First-principles data

polar Pca2₁ Hf0.5Zr0.5O2 containing Gd on 6.25% of cation sites together with compensating O-site vacancies on 1.56% of O sites, (001) film at 0% biaxial strain, one quasi-random Hf15Zr15Gd2O63 cell, uniform polarization reversal through the tetragonal structure | r²SCAN+rVV10 (remark: this method missed its lab check; real films switch at far lower fields) | intrinsic coercive field from the path's steepest slope (forward): 10.8 MV/cm | intrinsic coercive field from the path's steepest slope (backward): 7.2 MV/cm
C54 TiSi2(001) with 8.3 C atoms per nm², deposited at random and annealed, mean of 2 samples, 157 Å² surface cell, with a the shortest axis and c the longest | r²SCAN + Boltzmann transport (remark: this method missed its lab check on pure metals; the bare face reconstructs in this cell) | diffuseness 1 - p of electron scattering (share of drift momentum lost, 0 if specular): 0.812 | added resistivity times thickness per surface of a thick film (averaged over current directions): 13.33 μΩ cm nm | added resistivity times thickness per surface of a thick film (current along [100]): 14.56 μΩ cm nm | added resistivity times thickness per surface of a thick film (current along [010]): 12.10 μΩ cm nm
gas-phase dissociative ionization e⁻ + RhMe → Rh + CH3⁺ + 2 e⁻ | ωB97M-V//ωB97X-D3(BJ) (remark: not checked against measurements; a ground state's spin is unsure; an atom's spin-orbit lowering may be too small) | thermochemical threshold energy at 0 K: 12.18 eV
amorphous InGaZnO4 of low density (4.75 g/cm³), O atom (bonded to 2 In, 1 Ga and 1 Zn at 1.94 to 2.32 Å), defect-free, quenched sample 3 | DFT (r2SCAN) (remark: such values missed their lab check; a learned potential made the glass) | quadrupole coupling C_Q of ¹⁷O: 1.94 MHz | field-gradient asymmetry η: 0.42
non-polar orthorhombic (Pbcn) HfO2 with Sr on 6.25% of the cation sites and compensating vacancies on 3.12% of the O sites, with the dopants filling adjacent cation planes in turn, normal to the polar phase's b axis, stress-free, Hf30Sr2O62 cell | r²SCAN+rVV10 (remark: not checked against measurements) | energy relative to the polar Pca21 phase: 108.0 meV per formula unit
gas-phase dissociative ionization e⁻ + InH3(py) → InH2(py) + H⁺ + 2 e⁻, py: pyridine | r²SCAN-D4//ωB97X-D3(BJ) (remark: not checked against measurements) | thermochemical threshold energy at 0 K: 16.62 eV
gas-phase dissociative ionization e⁻ + Rh(acac)(CO) → Rh(acac)⁺ + CO + 2 e⁻, acac: acetylacetonato | r²SCAN-D4//ωB97X-D3(BJ) (remark: not checked against measurements) | thermochemical threshold energy at 0 K: 9.42 eV
amorphous SiO2 with 4.1 OH groups/nm², O atom (in C4H8O; bonded to C, and to Si of the surface; accepting an H bond from O) of reacted butanal (inserted into a surface Si-O bond), coverage 0.69 per nm² | HSE06 ΔSCF on r²SCAN+rVV10 geometries (remark: its lab check passed, but had no case like this; one small patch, and a learned potential made the glass; the surface is metastable, as it has a lower form; other products may be lower) | core-level O 1s binding energy (from the vacuum level of the adsorbate-free surface, calibrated to one measured line): 538.45 eV | core-level O 1s binding-energy shift (relative to the substrate's own line): 0.28 eV